S1 Se1 Te2 Zr2 (No. 8) by vdW-DF-cx (remark: doubtful: it includes the strain energy of another functional's geometry) => alloy formation enthalpy from the Pm parent compounds Zr₂SeTe₃ and Zr₂SeS₃ 4.420 meV atom⁻¹